{"compound": "ordered Pb₄CdS₂.₅Te₂.₅", "space_group": "Cm, no. 8", "system": "-1% uniaxial strain along [100]", "method": "PBE", "atomic volume [Å³ per atom]": 31.0}
{"compound": "B₂NP", "space_group": "P6̄m2, no. 187", "method": "LDA", "atomic volume [Å³ per atom]": 11.8}